Computed values

Formula	Symmetry	Case	Method	Remark	Result
hydroxylated bixbyite In2O3(111) substrate with 3.4 × 10¹⁴ bridging OH groups/cm²	-	C atom (in C9H21O3Ti; bonded to 3 H and C; one of 6 alike) of the adsorbed product of the step O-H* + Ti(OiPr)4 → O-Ti(OiPr)3* + iPrOH, surface concentration Γ = 0.56 nm⁻²	PBEsol ΔSCF on r²SCAN+rVV10 geometries	not checked against measurements; the product may have lower forms	core-level C 1s binding-energy shift (relative to C bonded to 3 H and C in gaseous Ti(OiPr)4) -0.82 eV
antipolar o-HfO2 (Pbca) with 12.5% of cation sites occupied by Y and 6.25% by Mo	-	unstressed, disorder represented by a single Hf26Y4Mo2O64 quasirandom cell	r²SCAN+rVV10	-	mean Y charge state from Bader partitioning, positive for electron loss 2.25 e; mean Hf charge state from Bader partitioning, positive for electron loss 2.73 e; mean Mo charge state from Bader partitioning, positive for electron loss 2.84 e; mean O charge state from Bader partitioning, positive for electron loss -1.34 e
V2N	P-31m	Ta migration by the vacancy mechanism, on V's site, paired with a vacancy of V	r²SCAN	not checked against measurements	vacancy–solute binding energy, positive for attraction 0.22 eV
amorphous In-Ga-Zn oxide (In:Ga:Zn = 5:1:6)	-	O atom (bonded to 4 In at 2.09 to 2.37 Å), defect-free, quenched sample 7	r²SCAN with semicore states	such values missed their lab check; a learned potential made the glass	¹⁷O quadrupole coupling constant (C_Q) 2.90 MHz
fluorinated β-Ga2O3(010), with 2.9 terminal F and 8.7 bridging F per nm²	-	C atom (in C3H9Si; bonded to 3 H and Si; one of 3 alike) of reacted SiMe3Cl (split into C3H9Si (on F) and Cl (on Ga)), coverage 0.73 per nm²	HSE06 ΔSCF on r²SCAN+rVV10 geometries	its lab check passed, but had no case like this; the surface is metastable, as it has a lower form; other products may be lower	C 1s BE (vs. E_vac of the adsorbate-free surface, one-point calibration to experiment) 290.08 eV
adsorbate-free W(110)	-	Si atom (bonded to C and 3 Cl) of intact adsorbed Si(nPr)Cl3, surface concentration Γ = 0.88 nm⁻²	r²SCAN ΔSCF on r²SCAN+rVV10 geometries	not checked against measurements; at best metastable, as a reacted form is lower	core-level Si 2p3/2 binding-energy shift (relative to Si bonded to C and 3 Cl in gaseous Si(nPr)Cl3, after adding the adsorbate-free surface's work function) -1.16 eV; initial-state part of the Si 2p3/2 shift (relative to Si bonded to C and 3 Cl in gaseous Si(nPr)Cl3, after adding the adsorbate-free surface's work function) 1.34 eV; final-state (screening) part of the Si 2p3/2 shift (relative to Si bonded to C and 3 Cl in gaseous Si(nPr)Cl3, after adding the adsorbate-free surface's work function) -2.50 eV
θ-Al2O3	-	Ga_Al-Hf_Al, charge 0, spin 1/2, on the Al site with 4 O at a mean 1.77 Å and the Al site with 6 O at a mean 1.93 Å, about C1 symmetry, nucleus: Ga with 4 O at 1.86 to 1.87 Å, part of the defect, 2.93 Å from the atom with the most spin	HSE	this charge is never the stable one	⁶⁹Ga quadrupole coupling constant 15.5 MHz; asymmetry parameter of the electric-field-gradient (EFG) tensor 0.59; Voronoi atomic spin population ρ 0.166 electrons; Ns↑ − Ns↓ in the atom's PAW sphere 0.029 electrons; PAW-sphere p spin population of the atom 0.031 electrons; d-orbital spin population in the atom's PAW sphere 0.021 electrons
aqueous-phase Si–H scission by OH⁻ in the SiH(SiH3)(OH)-H cluster model of Si	-	with 3 extra explicit water molecules and 1 M etchant, via an associative route	ωB97M-V/SMD//B3LYP-D4	this method missed its lab check	Gibbs energy of activation at 25 °C taken as the largest increase from the reactants or any preceding minimum 51.5 kJ mol⁻¹; per-bond log10 TST rate (rate in s⁻¹) for 1 M etchant at T = 25 °C 3.8; log k2 (Eyring, per bond, k2 in M⁻¹ s⁻¹, 25 °C, infinite dilution) 6.0
amorphous indium gallium zinc oxide with an atomic ratio of In:Ga:Zn = 1:3:6	-	Zn atom (bonded to 4 O; 3.50 Å from the defect) at an O vacancy (charge +2; the missing O was bonded to 4 Zn; nearest metals Zn at 2.1 Å, Zn at 2.6 Å, Zn at 2.8 Å, Zn at 2.9 Å and Ga at 3.5 Å)	r²SCAN	such values missed their lab check; a learned potential made the glass; the sign means little, as η is near 1	QCC C_Q for Zn-67 -13.7 MHz; EFG tensor asymmetry 0.94
hydroxylated wurtzite ZnO(0001), with 5.6 bridging OH per nm²	-	surface Zn atom (bonded to 3 O, and to C of the adsorbate; 1.2 Å below the adsorbate-free surface's top heavy atom) beside intact adsorbed acetylacetone (enol), coverage 0.92 per nm²	HSE06 ΔSCF on r²SCAN+rVV10 geometries	the slab has an unscreened polarization field; the slab's own field lowers the top's lines by roughly 0.2 eV against the substrate's; its calibration, in a metal, may not carry over; at best metastable, as a reacted form is lower; a bond of the surface opens	Zn 2p3/2 BE (vs. E_vac of the adsorbate-free surface, one-point calibration to experiment) 1024.36 eV
gallium vacancy near the interface of SiO2 with the two polar faces of Al0.25Ga0.75N	-	0.8 Å into the Al0.25Ga0.75N from interface 1, the metal face, (0001), of Al0.25Ga0.75N against SiO2, at a site bonded to 3 N + 1 O	HSE	one site in one model; the defect moves or rebonds away from this site; this method missed its lab check	A_iso(14N) of the atom with the highest spin population, q = +4 34.1 MHz
low-cristobalite SiO2(101) carrying 4.9 single (Q³) SiOH groups per 100 Å²	-	reaction O-Zr(NMe2)2(OH)* + H2O → O-Zr(NMe2)(OH)2* + HNMe2 (co-reactant's ligand exchange; following O-H* + Zr(NMe2)4 → O-Zr(NMe2)3* + HNMe2 and then O-Zr(NMe2)3* + H2O → O-Zr(NMe2)2(OH)* + HNMe2; the grafted Zr is bonded to one O and one OH of the surface), cell area 1.63 nm²	r²SCAN+rVV10	-	vibrational zero-point contribution to the energy barrier from the adsorbed state -0.10 eV; zero-point vibrational energy (ZPVE) correction to the transition state energy with respect to the isolated reactants 0.00 eV; zero-point vibrational energy (ZPVE) correction to the adsorption energy prior to reaction 0.10 eV; ZPE(separated products) − ZPE(separated reactants) 0.05 eV
gaseous Ga(vinyl)	-	name: vinylgallium	binary-encounter-Bethe (BEB) theory on G0W0 levels//ωB97X-D3(BJ)	not checked against measurements	total electron-impact ionization cross section at 10 eV 0.440 Å²; total electron-impact ionization cross section at 12 eV 1.13 Å²; total electron-impact ionization cross section at 15 eV 2.34 Å²; total electron-impact ionization cross section at 20 eV 4.31 Å²; total electron-impact ionization cross section at 30 eV 6.85 Å²; total electron-impact ionization cross section at 50 eV 8.71 Å²
the aqueous equilibrium [Pb(H2PO4)(H2O)4]⁺ ⇌ [Pb(HPO4)(H2O)4] + H⁺	-	ligand, in any protonation state: phosphate	ωB97M-V/SMD//B3LYP-D4 with no outer waters and a literature proton hydration energy	this method missed its lab check; the method's mean absolute error on like measurements is 4.1 log units	pKa (25 °C) 3.2; ΔG°_rxn(25 °C) 18.0 kJ mol⁻¹
Ti(CH3)2Cp2 adsorbed on N/Ti-terminated TiN(100)	-	-	detailed balance with unit sticking on r²SCAN+rVV10//rev-vdW-DF2	the same calculation in rev-vdW-DF2 missed its lab check on binding energies	log10 of the desorption rate constant in s⁻¹ at 200 °C 6.4; log10 of the desorption rate constant in s⁻¹ at 300 °C 8.2; log10 of the desorption rate constant in s⁻¹ at 400 °C 9.5
amorphous indium gallium zinc oxide with an atomic ratio of In:Ga:Zn = 2:1:3	-	O atom (bonded to 2 In and 2 Zn; 2.78 Å from the defect) at an O vacancy holding one H (charge +1; as H on metal; the missing O was bonded to 2 In and 1 Ga; nearest metals In at 2.1 Å, In at 2.3 Å, Ga at 2.7 Å, Zn at 3.0 Å and Ga at 3.2 Å)	LAK on r²SCAN geometries	such values missed their lab check; a learned potential made the glass; includes a lasting rearrangement of the glass	¹⁷O quadrupole coupling constant (C_Q) 3.06 MHz
amorphous indium gallium zinc oxide with an atomic ratio of In:Ga:Zn = 1:4:1	-	O atom (of a hydroxyl; neighbours Ga at 1.91 Å (which has 5 O), In at 2.22 Å (5 O), Ga at 2.30 Å (5 O); H at 1.022 Å; 1.02 Å from the defect) at interstitial H (charge +1; as a hydroxyl; nearest metals Ga at 2.3 Å, In at 2.5 Å, In at 2.5 Å, Ga at 2.6 Å and Ga at 2.8 Å), spectrum broadened by 1 eV, photon energies calibrated using the experimental ZnO peak	r²SCAN with a full core hole	such values missed their lab check; a learned potential made the glass	oxygen K-edge XAS onset (0.25 Mb cross-section threshold) 533.74 eV; O K-edge absorption centroid position in the 528–548 eV window 539.49 eV; energy position of peak 1 of 3 in the O K-edge X-ray absorption near-edge structure 535.2 eV; position of the 2nd of 3 oxygen K-edge absorption peaks 539.7 eV; energy of the 3rd of 3 peaks in the O K-edge XAS spectrum 545.2 eV
gaseous IrCl2Br	-	name: bromodichloroiridium	G0W0@ωB97X-D3(BJ)//ωB97X-D3(BJ)	not checked against measurements	binding energy of occupied level 19, counted from the highest, with levels of like energy grouped 15.3 eV; binding energy of occupied level 20, counted from the highest, with levels of like energy grouped 15.8 eV; binding energy of occupied level 21, counted from the highest, with levels of like energy grouped 24.5 eV; binding energy of occupied level 22, counted from the highest, with levels of like energy grouped 25.2 eV; binding energy of occupied level 23, counted from the highest, with levels of like energy grouped 25.8 eV
diamond-cubic Ge	-	Si_Ge-Va_Ge, spin-polarized, total moment 0 μB at charge state 0 and 1 μB at charge state -1, not the lowest-energy structure but a metastable one at charge state -1	DD-r²SCAN	the spin is unsure; the pair isn't bound at some charges; depends on the cell's size; such values missed their lab check	photon energy of vertical emission on electron capture at charge 0, if radiative 0.49 eV; E_abs for electron photoemission to the conduction band from q = -1 (vertical) 0.53 eV; vertical emission energy for radiative hole capture at charge state -1 0.18 eV; E_abs for hole photoemission to the valence band from q = 0 (vertical) 0.21 eV
a-InGaZnO4 cooled at a rate of 3 × 10¹² K/s	-	In atom (bonded to 5 O; 2.83 Å from the defect) at an O vacancy with one H 3.4 Å away (charge -1; as H on metal; the missing O was bonded to 2 Ga and 2 Zn; the metals nearest to the vacant site are Zn at 1.3 Å, Zn at 1.6 Å, Ga at 2.3 Å, In at 2.8 Å and Ga at 3.2 Å)	r²SCAN	such values missed their lab check, which had only other elements; a learned potential made the glass; it may ionize in a larger cell; metals trap two of the electrons, and in HSE06 such forms are almost never as stable as charge +1; the sign means little, as η is near 1	¹¹⁵In quadrupolar coupling constant C_Q -143 MHz; EFG tensor asymmetry 0.99
cleavage of the Si–N bond in the silicon nitride model cluster Si(NH2)2(OH)-N(SiH3)2 by aqueous HF2⁻ in the presence of NH4⁺	-	reactants plus 3 explicit H2O, preformed etchant complex conc. 1 M, associative mechanism	ωB97M-V/SMD//B3LYP-D4	this method missed its lab check	electronic energy ΔE of the prereaction complex referenced to the free reactants -63.4 kJ mol⁻¹; ΔE_elec of TS1 (Si-F formation) vs. separated reactants -39.4 kJ mol⁻¹; electronic energy change from the separated reactants to the first intermediate (adduct) -108.3 kJ mol⁻¹; second-step (2 H transfers) transition-state electronic energy relative to the reactants at infinite separation -52.0 kJ mol⁻¹; E_elec rel. to isolated reactants (2nd intermediate, adduct) -93.5 kJ mol⁻¹; ΔE‡_elec (separated reactants → TS3, Si–F bond formation) -59.6 kJ mol⁻¹
interstitial Si near the interface of SiO2 on Si(001) (model 3)	-	2.3 Å into the amorphous SiO2 from interface 1, bonded to 2 O + 2 Si at charge +2, bonded to 3 Si at charge -2	HSE	one site in one model; one charge is only metastable; includes a wider rearrangement of the stack; the defect moves or rebonds away from this site; not converged with the cell's size; its depth differs with its charge; this method missed its lab check; includes rebonding	ε_vert(-1→0) − EV(Si) 0.85 eV; Franck-Condon shift in the final state of the -1 → 0 charge transition 1.87 eV; mass-weighted displacement ΔQ between charge states 0 and -1 24.9 amu^½ Å
amorphous indium gallium zinc oxide with an atomic ratio of In:Ga:Zn = 1:1:2	-	O atom (bonded to 1 In and 3 Zn; 3.90 Å from the defect) at interstitial H (charge +1; as a hydroxyl; nearest metals Zn at 2.5 Å, Zn at 2.5 Å, In at 2.7 Å, In at 2.7 Å and In at 2.7 Å)	r²SCAN	such values missed their lab check; a learned potential made the glass; includes a lasting rearrangement of the glass	¹⁷O quadrupole coupling constant (C_Q) -2.63 MHz; EFG tensor asymmetry 0.51
RuCl2(CO)* dissociation to RuCl(CO)* + Cl* on the RuAl(110) surface exposing both Al and Ru	-	-	optB88-vdW//rev-vdW-DF2	the same calculation in rev-vdW-DF2 missed its lab check	activation energy (Ea) relative to the adsorbed reactant state 0.17 eV
hexagonal La2O3	#164	Co_La, charge -1, spin 3/2, about C3v symmetry, nucleus: La with 8 O at 2.35 to 3.24 Å, 5.32 Å from the atom with the most spin	HSE	-	Voronoi atomic spin population ρ 0.002 electrons
ordered Mg0.75Cd0.25Te	#215	Si_Te, chemically ordered alloy, elemental reservoirs (Δμi = 0 for all species)	rev-vdW-DF2 with HSE06 band edges	not checked against measurements	ΔHf (EF = E_VBM + Eg/2) 3.89 eV; most stable charge state with the Fermi level at midgap -1 e
ferroelectric LiNbO3	#161	vanadium-for-niobium substitution	DD-RSH-CAM	less sure for a partly filled d or f shell; a charge may not be stable; the carriers may be the host's own; this method missed its lab check	(4+/3+) transition level above the valence band 2.04 eV; (4+/3+) transition level below the conduction band 4.15 eV; (3+/2+) triple donor level above the valence band 2.11 eV; (3+/2+) triple donor level below the conduction band 4.09 eV
rutile (O2Ti)	-	Tc_Ti, M_tot = 1 μ_B at q = +2, M_tot = 2 μ_B at q = +1	HSE	depends on the cell's size	(2+/+) double donor level above the valence band 1.41 eV; (2+/+) double donor level below the conduction band 2.01 eV
lanthanum in place of an ruthenium atom in amorphous Ru70Ta30	-	average over sites	RPBE on r²SCAN geometries	the same calculation in r2SCAN missed its lab check; a learned potential made the glass; some hops differ from the host atom's; only 1 site gave a value; sites were chosen for an easy hop of the host's atom	vacancy-hop activation energy relative to Ru self-diffusion (migration barrier difference minus binding energy) -2.76 eV
ZB AsGa	-	C_i, charge +1, C2v symmetry, local vibrational mode: the 2nd highest of 2	r²SCAN	-	fraction of the mode's kinetic energy localized on the defect's C atom 0.92; fraction of the mode's kinetic energy on an As atom 1.92 Å from the defect's C (larger fraction of 2 such atoms) 0.04; proportion of the vibrational mode's kinetic energy carried by an As neighbour 1.92 Å away from the C of the defect (lesser share of 2 such neighbours) 0.04; angle between ⟨110⟩ and the displacement of the defect C atom 3 deg
Si3H8* + Cl* → SiH3SiH2SiH2* + HCl* on Mo3Si(110) (Si termination, precovered with 8.9 Cl per nm²)	-	supercell area of 1.35 nm²	RPBE//rev-vdW-DF2	not checked against measurements; the layer rearranges into a higher form than its reference, and a lower one may exist; the surface itself rearranges; an adsorbed state may be short-lived	ΔE_rxn (species adsorbed separately) 0.42 eV
bare GaSb(110)	-	etch step (*Sb)2(*SbCl)GaCl → the surface without it + GaCl(g) (GaCl leaving; once the site has reacted with 1 Cl2), 1.58 nm² cell	r²SCAN+rVV10	-	ZPE(separated products) − ZPE(reactants) -0.05 eV